Computed values

We ran r²SCAN on an added Mg atom in a-Ir45Ta55 (relaxed from the largest voids, mean over sites) (remark: not checked against measurements; a learned potential made the glass) and found that its heat of solution relative to bulk Mg is 0.91 eV and its E_sol at the saddle point of the easiest hop, referenced to bulk Mg is 2.54 eV. We ran PBEsol on r²SCAN geometries on aluminum replacing silicon (Al_Si) in Si2Zr in Cmcm, no. 63 (the lowest of the inequivalent sites) (remark: not checked against measurements) and found that its dissolution energy of Al with elemental bulk Al and Si as reference states is 0.07 eV. We ran RPBE on r²SCAN geometries on palladium replacing molybdenum (Pd_Mo) in MoSi2 in I4/mmm, no. 139 (remark: not checked against measurements; may not be converged with the cell's size) and found that its dissolution energy of Pd with elemental bulk Pd and Mo as reference states is 2.05 eV. We ran PBEsol on r²SCAN geometries on platinum replacing tantalum (Pt_Ta) in AlCTa2 in P63/mmc, no. 194 (remark: not checked against measurements) and found that its dissolution energy of Pt with elemental bulk Pt and Ta as reference states is 1.99 eV.